Calculated properties

With LC-ωPBE, we obtain for an As dangling bond (backed by three Ga) near the interface of HfO2 on GaAs(110) (1.2 Å into the GaAs from interface 2, the lower (110) face of GaAs against HfO2, total charge 0, reaction: As• + HF → As-F + H) (remark: one path at one site in one model; the dangling bond's spin starts on another atom; the released atom ends up bonded, not free; an end point may not be fully relaxed; the path dips below its start; the reactants have a lower arrangement; not checked against measurements) a ΔE$_{IS}$ vs. DB⁰ + HF(g) of 0.25 eV.